Calculated properties

DD-PBE0 predicts that N on O's site in amorphous InGaZnO4 of low density (4.75 g/cm³) (at an O site originally bonded to In at 2.11 Å, In at 2.14 Å, In at 2.26 Å) (remark: a learned potential made the glass; not checked against measurements, and a related check on crystals missed; a single hole may be bound too weakly; one site in one model) has an effective two-electron correlation energy (U_eff) of 0.63 eV.